HSE06 gives interstitial Al in alpha-Al2O3 in R-3c (net spin 1 μB at charge +2 and 0 μB at charge +1) (remark: one charge is never the lowest (negative U); such values missed their lab check) an emission linewidth at 0 K for hole capture by the +1 charge state of 0.84 eV.